Computed values

Compound	System	Functional	Remark	Vacuum level offset between the modified and unmodified surfaces (modified minus unmodified), referenced to the bulk-like region of the slab [eV]
bixbyite-type In2O3(111) with 0.6 HCl per nm² adsorbed on the clean surface	1.78 nm² surface cell	HSE06//r2SCAN+rVV10	-	-0.02
Si0.5Ge0.5(100)-(2×1), with one H on each dimer atom, after replacing 4.9 H per nm² by Cl	1.23 nm² cell	HSE06//r2SCAN+rVV10	one random arrangement of the alloy; r2SCAN+rVV10 missed its lab check on level shifts	1.11
F/NH-terminated β-Si3N4(0001) (6.0 F/nm², 6.0 NH/nm²) after adsorption of 1.3 HF/nm²	1.50 nm² surface cell	HSE06//r2SCAN+rVV10	a rebuilt layer, which a real surface needn't reach	0.08
initially clean a-InGaZnO4 after O → 2 Cl exchange at 3.4 O sites per nm²	1.16 nm² surface cell	rev-vdW-DF2//r2SCAN+rVV10	a rebuilt layer, which a real surface needn't reach; one patch of a glass that a learned potential made	0.41
Si(100)(2×1)-H (one H atop each dimer atom) with 6.8 Cl per nm² substituted for H	1.18 nm² surface cell	RPBE//r2SCAN+rVV10	r2SCAN+rVV10 missed its lab check on level shifts	1.00
hydroxyl-covered MgO(111) with a starting bridging OH coverage of 13.1 nm⁻², after ligand exchange of 3.3 OH per nm² for Cl	0.92 nm² surface cell	rev-vdW-DF2//r2SCAN+rVV10	-	2.21
pristine AlN(10-10) after adsorption of 9.7 HF/nm²	0.93 nm² surface cell	rev-vdW-DF2//r2SCAN+rVV10	a rebuilt layer, which a real surface needn't reach	1.00
pristine rutile TiO2(110) after adsorption of 3.5 HCl/nm²	1.15 nm² surface cell	RPBE//r2SCAN+rVV10	a rebuilt layer, which a real surface needn't reach; sensitive to the slab's thickness	0.54
α-cristobalite SiO2(101) with a single-silanol density of 4.9 nm⁻², after 4.9 nm⁻² of OH were swapped for Cl	1.63 nm² surface cell	rev-vdW-DF2//r2SCAN+rVV10	-	0.57
pristine monoclinic HfO2(-111) slab after adding 0.8 HF per nm² as adsorbate	1.31 nm² surface cell	rev-vdW-DF2//r2SCAN+rVV10	a rebuilt layer, which a real surface needn't reach	-0.15
pristine GaN(10-10) after adsorption of 4.1 HF/nm²	0.99 nm² surface cell	HSE06//r2SCAN+rVV10	-	1.57
fluorinated monoclinic-phase ZrO2(-111) in a rearranged configuration with surface fluorine, at an adsorbed HF loading of 6.0/nm²	1.33 nm² surface cell	rev-vdW-DF2//r2SCAN+rVV10	a rebuilt layer, which a real surface needn't reach	-0.32